Calculated properties

crystal	space group	case	functional	remark	result	lab value
Cs<sub>2</sub>HgAsI<sub>6</sub>	Fm-3m	-	r2SCAN+rVV10	-	shear modulus 7 GPa; Young's modulus 20 GPa	-
Cd<sub>3</sub>Se<sub>2</sub>S	Cc	-	r2SCAN's bands fitted to HSE06's (with spin-orbit coupling)	-	band gap of the bands used, in HSE06 with spin-orbit coupling 1.56 eV	-
MgSeO<sub>3</sub>	R-3	-	r2SCAN	-	net moment 0.00 μB per atom	-
Rb<sub>2</sub>Sc<sub>4</sub>O<sub>7</sub>	P-31m	-	r2SCAN	-	volume 14.6 Å³ per atom	-
Cu2TiTe3	C2/m	(20-1) surface	r2SCAN+rVV10	-	surface energy 0.29 J/m²	-
Zn3Te2Se	Imm2	-	HSE06	-	calculated least direct gap 2.06 eV	-
ScSn<sub>2</sub>	I4<sub>1</sub>/amd	-	r2SCAN	-	shear modulus 40 GPa; Young's modulus 100 GPa	-
MgNi<sub>3</sub>Si<sub>2</sub>	P6<sub>3</sub>/mmc	-	PBEsol	-	phonon-limited resistivity at 300 K along the best direction 7.64 μΩ cm; ratio of the highest to the lowest resistivity by direction 2.71; phonon-limited resistivity at 77 K by Ziman's formula 1.28 μΩ cm; rise of the phonon-limited resistivity with temperature at 300 K 0.380 % per K; Drude lifetime of the electrons at 300 K 16.1 fs; plasma energy in PBEsol 5.60 eV	-
TlDy<sub>3</sub>Te<sub>2</sub>	Immm	-	r2SCAN	-	energy of formation -1.24 eV per atom	-
Mn<sub>5</sub>Ga	Cmmm	-	r2SCAN, for the best-conducting or the mean polarisation	above a zero of ε1 at 1.69 eV that is too damped to count	energy of the lowest plasmon for the best-conducting or the mean polarisation 14.18 eV	-
Nd3NiTe	P21/m	-	r2SCAN	-	energy of formation -0.77 eV per atom	-
HoNiGe<sub>3</sub>	Cmmm	-	r2SCAN	-	energy of formation -0.60 eV per atom	-
GdScSi	I4/mmm	-	r2SCAN, with independent particles	-	film's extinction coefficient k at 248 nm 1.84; film's refractive index n at 248 nm 2.08	-
(100) CaPtAl<sub>6</sub> surface	P4/mmm	-	r2SCAN	-	surface energy 1.21 J/m²	-
La<sub>3</sub>InTe<sub>6</sub>	Cmc2<sub>1</sub>	-	DD-RSH-CAM with spin-orbit coupling	-	calculated excess of the least direct gap over the band gap by DD-RSH-CAM 0.16 eV	-
BaSrLuBiO6	Pc	-	HSE06	-	calculated least direct gap 3.84 eV; density 7.83 g/cm³; energy above competing phases 11 meV/atom	-
HfZrMo<sub>2</sub>	Fm-3m	-	r2SCAN	-	calculated band gap 0.00 eV	-
AuGeTe	Pca2<sub>1</sub>	-	r2SCAN+rVV10	-	net moment 0.00 μB per atom	-
elpasolite K<sub>2</sub>LiInF<sub>6</sub>	-	-	r2SCAN	-	energy of formation -3.03 eV per atom	-
As<sub>16</sub>S<sub>17</sub>	P2	-	HSE06	-	calculated band gap 2.31 eV	-
Bi<sub>2</sub>(SeO<sub>3</sub>)<sub>2</sub>(SeO<sub>4</sub>)	C2/c	-	G0W0 from r2SCAN	-	calculated least direct gap by G0W0, before the exciton 5.82 eV	-
Zr<sub>8</sub>C<sub>4</sub>N	R-3m	spin-orbit: if heavy	r2SCAN	-	phonon-limited resistivity at 300 K along the best direction in r2SCAN, with any correction for spin-orbit coupling 31.12 μΩ cm; ratio of the highest to the lowest resistivity by direction in r2SCAN, with any correction for spin-orbit coupling 2.16; phonon-limited resistivity at 77 K by Ziman's formula 3.22 μΩ cm; rise of the phonon-limited resistivity with temperature at 300 K in r2SCAN, with any correction for spin-orbit coupling 0.439 % per K; Drude lifetime of the electrons at 300 K in r2SCAN, with any correction for spin-orbit coupling 22.1 fs; plasma energy in r2SCAN, with any correction for spin-orbit coupling 2.42 eV	-
stannite Cu<sub>2</sub>CdGeS<sub>4</sub>	-	-	a fit to the RPA's screening (on r2SCAN's bands)	-	inverse range of the screening 1.27 Å⁻¹	-
Zn<sub>2</sub>SnSiN<sub>4</sub>	Pc	-	r2SCAN	-	shear modulus 92 GPa; Young's modulus 236 GPa	-
CuPt-ordered GaAlAs2	R3m	-	Boltzmann equation in the hybrid HSE06	-	share of the lattice thermal conductivity that is tunnelling between modes in HSE06 at 300 K 0.17 %; ratio of the best direction's lattice thermal conductivity to the worst's at 300 K by the Boltzmann equation in HSE06 1.18; lattice thermal conductivity in its worst direction at 300 K by the Boltzmann equation in HSE06 39.36 W/(m K); mean width of the phonons, as a share of their frequency, in HSE06 at 300 K 0.3 %; mean lattice thermal conductivity at 300 K by the Boltzmann equation in HSE06 44.16 W/(m K)	Al0.5Ga0.5As (alloy, F-43m): thermal conductivity = 11 W/(m K) (alloy)
defect chalcopyrite HgGa<sub>2</sub>Se<sub>4</sub>	-	-	r2SCAN+rVV10	-	density 6.10 g/cm³; energy above competing phases -28 meV/atom; cohesive energy 3.11 eV/atom	density = 6.18 g/cm³ (defect chalcopyrite)
ZnAlAsS	R3m	temperature: 900, bands: hse06, doping: 20	Boltzmann transport at a constant relaxation time (r2SCAN's bands fitted to HSE06's, with spin-orbit coupling)	-	Seebeck coefficient with 10²⁰ holes per cm³ at 900 K from the bands alone 253 μV/K; conductivity mass with 10²⁰ holes per cm³ at 900 K 0.73 mₑ; complexity factor with 10²⁰ holes per cm³ at 900 K 1.8; peak power factor with holes at 900 K for 10 fs 39.3 μW/(cm K²); peak power factor with holes at 900 K for 10 fs along the best axis 57.2 μW/(cm K²); ratio of the best axis's peak power factor with holes at 900 K to the worst axis's at that doping 15.6	-
RbRhBi3	I4mm	-	r2SCAN+rVV10	-	shear modulus 25 GPa; Young's modulus 65 GPa	-
HfTi<sub>2</sub>Ge	Cmcm	-	linear response in r2SCAN	-	electron-phonon coupling λ 0.39	-
Fe<sub>5</sub>Ni	Cmmm	-	r2SCAN	-	largest atomic moment 3.03 μB; magnetisation 2.44 T; size of the spin polarisation at Fermi level 48 %; lead of parallel spins over the best other order 101 meV per magnetic atom	-
La2Ir3Ge5	Ibam	-	r2SCAN, harmonic	-	root-mean-square displacement of Ge along one axis at 298 K by r2SCAN 0.0769 Å	-
Li<sub>2</sub>BiCo<sub>3</sub>O<sub>8</sub>	P4<sub>3</sub>32	no spin	r2SCAN+U	-	energy of formation -1.45 eV per atom	-